First-principles data

rev-vdW-DF2 predicts that As2S2Se in R3m has a shear modulus (Hill average) of 26.91 GPa, a Young's modulus (Hill average) of 66.18 GPa, an elastic constant C11 of 120.6 GPa, an elastic constant C12 of 30.96 GPa and an elastic constant C13 of 19.89 GPa. PET-OMat-S (machine-learned potential) gives Sr2CuAgAl4Si2 in C2 a shear modulus (Hill average) of 41.08 GPa, a Young's modulus (Hill average) of 101.4 GPa, a highest zone-centre vibration of the computed cell of 362.0 cm⁻¹, an energy of mixing from SrAgAl2Si and SrCuAl2Si in the Imm2 structure of -2.027 meV/atom, a Poisson's ratio (Hill average) of 0.235 and a longitudinal speed of sound in a polycrystal of 5.320 km/s. DFT-PBEsol predicts that ZnAl2Se3Te in P1 has a shear modulus (Hill average) of 23.81 GPa, a Young's modulus (Hill average) of 59.64 GPa, a Poisson's ratio (Hill average) of 0.252, a longitudinal speed of sound in a polycrystal of 3.971 km/s, a transverse speed of sound in a polycrystal of 2.285 km/s and an elastic Debye temperature of 257.8 K. DFT-PBEsol gives CdPbTeO6 in P312 a shear modulus (Hill average) of 38.35 GPa, a Young's modulus (Hill average) of 103.0 GPa, an elastic constant C11 of 220.9 GPa, an elastic constant C12 of 128.1 GPa and an elastic constant C13 of 64.09 GPa. SevenNet-l3i5 (machine-learned potential) gives Ba2Y2Li3Ag in I4mm (remark: doubtful: it relaxed to a cell whose proportions differ from the given one's by over 8%) a shear modulus (Hill average) of 6.53 GPa, a Young's modulus (Hill average) of 17.73 GPa, a highest zone-centre vibration of the computed cell of 278.5 cm⁻¹, an energy of mixing from BaYAg2 and BaYLi2 in the P4/mmm structure of -13.63 meV/atom, a Poisson's ratio (Hill average) of 0.358 and a longitudinal speed of sound in a polycrystal of 2.815 km/s. DFT (LDA) gives AuAsCO in P2_1/m a shear modulus (Hill average) of 9.81 GPa, a Young's modulus (Hill average) of 26.31 GPa and a Poisson's ratio (Hill average) of 0.341. DFT-PBEsol predicts that InGa5Sb6 in P3m1 has a shear modulus (Hill average) of 27.70 GPa, a Young's modulus (Hill average) of 70.01 GPa, an elastic constant C11 of 89.72 GPa, an elastic constant C12 of 32.86 GPa, an elastic constant C13 of 22.88 GPa and an elastic constant C33 of 108.3 GPa. SevenNet-0 (machine-learned potential) gives PtCdAg2 in P-6m2 a shear modulus (Hill average) of 21.02 GPa, a Young's modulus (Hill average) of 59.25 GPa, an elastic constant C11 of 169.2 GPa, an elastic constant C12 of 113.3 GPa, an elastic constant C13 of 80.27 GPa and an elastic constant C33 of 124.7 GPa. SevenNet-0+D3(BJ) (machine-learned potential) predicts that PbCd3Se4 in I-42m has a shear modulus (Hill average) of 6.56 GPa, a Young's modulus (Hill average) of 18.55 GPa, an elastic constant C11 of 42.85 GPa, an elastic constant C12 of 32.15 GPa, an elastic constant C13 of 32.99 GPa and an elastic constant C33 of 41.32 GPa. PET-MAD-S 1.6 (machine-learned potential) gives Sr3Zn2P4 in C2/m a shear modulus (Hill average) of 36.62 GPa, a Young's modulus (Hill average) of 90.05 GPa, a Poisson's ratio (Hill average) of 0.230, a longitudinal speed of sound in a polycrystal of 4.994 km/s, a transverse speed of sound in a polycrystal of 2.959 km/s and an elastic Debye temperature of 343.9 K. SevenNet-l3i5 (machine-learned potential) predicts that Sc2InAl2GaN6 in Pm has a shear modulus (Hill average) of 85.36 GPa, a Young's modulus (Hill average) of 224.3 GPa, a highest zone-centre vibration of the computed cell of 683.0 cm⁻¹, an energy of mixing from Sc2InGa3N6 and Sc2InAl3N6 in the Pm structure of 10.15 meV/atom, a Poisson's ratio (Hill average) of 0.314 and a longitudinal speed of sound in a polycrystal of 7.605 km/s. PET-OMat-S (machine-learned potential) predicts that LaAu2In2 in I4/mmm has a shear modulus (Hill average) of 13.01 GPa, a Young's modulus (Hill average) of 36.91 GPa, an elastic constant C11 of 78.54 GPa, an elastic constant C12 of 72.24 GPa, an elastic constant C13 of 68.35 GPa and an elastic constant C33 of 114.4 GPa. EAM (force field) predicts that Ta2NiAl3 in P6_3/mmc (remark: doubtful: it relaxed to a cell whose proportions differ from the given one's by over 8%) has a shear modulus (Hill average) of 33.89 GPa, a Young's modulus (Hill average) of 93.16 GPa, an elastic constant C11 of 166.8 GPa, an elastic constant C12 of 96.52 GPa, an elastic constant C13 of 98.65 GPa and an elastic constant C33 of 193.5 GPa. PET-MAD-S 1.6 (machine-learned potential) gives MgScCuP2 in P3m1 a shear modulus (Hill average) of 45.40 GPa, a Young's modulus (Hill average) of 111.3 GPa, an elastic constant C11 of 165.8 GPa, an elastic constant C12 of 54.27 GPa, an elastic constant C13 of 37.58 GPa and an elastic constant C33 of 73.58 GPa. PET-OMAD-S (machine-learned potential) gives dipotassium sulfide in Fm-3m a shear modulus (Hill average) of 10.64 GPa, a Young's modulus (Hill average) of 26.96 GPa, an elastic constant C11 of 35.65 GPa, an elastic constant C12 of 11.15 GPa, an elastic constant C44 of 9.68 GPa and a Poisson's ratio (Hill average) of 0.267. PET-OMat-S (machine-learned potential) predicts that RhNi2Al3 in P4/mmm has a shear modulus (Hill average) of 78.03 GPa, a Young's modulus (Hill average) of 202.7 GPa, an elastic constant C11 of 237.3 GPa, an elastic constant C12 of 124.9 GPa, an elastic constant C13 of 142.9 GPa and an elastic constant C33 of 212.9 GPa. DFT-PBEsol gives CaMg2NBi in P4/mmm a shear modulus (Hill average) of 54.46 GPa, a Young's modulus (Hill average) of 129.7 GPa, a highest zone-centre vibration of the computed cell of 436.9 cm⁻¹, a Poisson's ratio (Hill average) of 0.191, a longitudinal speed of sound in a polycrystal of 5.101 km/s and a transverse speed of sound in a polycrystal of 3.153 km/s. PET-OMat-S (machine-learned potential) predicts that PbGe7 in I-42m has a shear modulus (Hill average) of 32.92 GPa, a Young's modulus (Hill average) of 80.85 GPa, an elastic constant C11 of 80.57 GPa, an elastic constant C12 of 34.42 GPa, an elastic constant C13 of 34.16 GPa and an elastic constant C33 of 79.62 GPa. PET-OMat-S (machine-learned potential) gives TiTa2Mo5 in I4/mmm a shear modulus (Hill average) of 57.34 GPa, a Young's modulus (Hill average) of 158.0 GPa, an elastic constant C11 of 333.4 GPa, an elastic constant C12 of 155.5 GPa, an elastic constant C13 of 154.7 GPa and an elastic constant C33 of 335.7 GPa. PET-OMat-S (machine-learned potential) predicts that TiAgZnAl in Pmmm has a shear modulus (Hill average) of 46.84 GPa, a Young's modulus (Hill average) of 121.5 GPa, a Poisson's ratio (Hill average) of 0.297, a longitudinal speed of sound in a polycrystal of 5.044 km/s, a transverse speed of sound in a polycrystal of 2.711 km/s and an elastic Debye temperature of 356.4 K. PET-OMAD-S (machine-learned potential) gives RuAl3 in Pm-3n a shear modulus (Hill average) of 63.24 GPa, a Young's modulus (Hill average) of 165.5 GPa, an elastic constant C11 of 313.1 GPa, an elastic constant C12 of 59.73 GPa, an elastic constant C44 of 38.12 GPa and a Poisson's ratio (Hill average) of 0.309. SevenNet-0 (machine-learned potential) predicts that Sc4PS4 in I4/m has a shear modulus (Hill average) of 36.82 GPa, a Young's modulus (Hill average) of 94.47 GPa, an elastic constant C11 of 127.5 GPa, an elastic constant C12 of 37.94 GPa, an elastic constant C13 of 43.43 GPa and an elastic constant C33 of 151.5 GPa. MACE-MPA-0 (machine-learned potential) predicts that MgPd2Ga in P63/mmc has a shear modulus (Hill average) of 31.32 GPa, a Young's modulus (Hill average) of 84.07 GPa, an elastic constant C11 of 151.8 GPa, an elastic constant C12 of 74.87 GPa, an elastic constant C13 of 67.78 GPa and an elastic constant C33 of 98.88 GPa. DFT-PBEsol gives AgTlS in Pnma a shear modulus (Hill average) of 12.11 GPa, a Young's modulus (Hill average) of 32.14 GPa, a Poisson's ratio (Hill average) of 0.327, a longitudinal speed of sound in a polycrystal of 2.383 km/s and a transverse speed of sound in a polycrystal of 1.208 km/s. optPBE-vdW gives SrCaMgTeO6 in Cm a shear modulus (Hill average) of 63.13 GPa, a Young's modulus (Hill average) of 161.7 GPa, a highest zone-centre vibration of the computed cell of 711.2 cm⁻¹, a Poisson's ratio (Hill average) of 0.281, a longitudinal speed of sound in a polycrystal of 6.454 km/s and a transverse speed of sound in a polycrystal of 3.563 km/s. DFT-PBEsol gives elemental silicon in Ia-3 (pressure: 2 GPa) a shear modulus (Hill average) of 62.54 GPa, a Young's modulus (Hill average) of 155.2 GPa, an elastic constant C11 of 186.7 GPa, an elastic constant C12 of 56.56 GPa, an elastic constant C44 of 60.91 GPa and a Poisson's ratio (Hill average) of 0.241. When Si (Fd-3m) is measured, the shear modulus is 66.6 GPa (isotropic aggregate from single-crystal data). When Si (Fd-3m) at ambient pressure is measured, the Young's modulus is 162 GPa and the Poisson's ratio is 0.27 (298 K). PET-MAD-S 1.6 (machine-learned potential) gives CaHfP in P4/nmm a shear modulus (Hill average) of 55.81 GPa, a Young's modulus (Hill average) of 136.2 GPa, an elastic constant C11 of 148.6 GPa, an elastic constant C12 of 73.81 GPa, an elastic constant C13 of 38.45 GPa and an elastic constant C33 of 137.2 GPa. DFT-PBEsol gives Ba3P2O2Te6 in P-3m1 a shear modulus (Hill average) of 5.45 GPa, a Young's modulus (Hill average) of 15.30 GPa, an elastic constant C11 of 26.88 GPa, an elastic constant C12 of 23.42 GPa, an elastic constant C13 of 18.60 GPa and an elastic constant C33 of 76.80 GPa. MACE-MPA-0 (machine-learned potential) predicts that Zr3TiSi4 in Pm has a shear modulus (Hill average) of 100.0 GPa, a Young's modulus (Hill average) of 245.4 GPa, a Poisson's ratio (Hill average) of 0.227, a longitudinal speed of sound in a polycrystal of 7.302 km/s, a transverse speed of sound in a polycrystal of 4.341 km/s and an elastic Debye temperature of 556.9 K. SevenNet-0 (machine-learned potential) gives Mg5InAl in P4/mmm a shear modulus (Hill average) of 9.22 GPa, a Young's modulus (Hill average) of 25.49 GPa, an elastic constant C11 of 46.60 GPa, an elastic constant C12 of 29.31 GPa, an elastic constant C13 of 32.25 GPa and an elastic constant C33 of 42.68 GPa. PET-OMat-S (machine-learned potential) predicts that YScAsTe in R3m has a shear modulus (Hill average) of 43.07 GPa, a Young's modulus (Hill average) of 106.9 GPa, an elastic constant C11 of 115.2 GPa, an elastic constant C12 of 36.58 GPa, an elastic constant C13 of 46.93 GPa and an elastic constant C33 of 129.1 GPa. rVV10 predicts that BiSbTe3 in P2/m has a shear modulus (Hill average) of 19.64 GPa, a Young's modulus (Hill average) of 49.42 GPa, a highest zone-centre vibration of the computed cell of 146.1 cm⁻¹, an energy of mixing from Sb2Te3 and Bi2Te3 in the R-3m structure of 1.583 meV/atom and a Poisson's ratio (Hill average) of 0.258.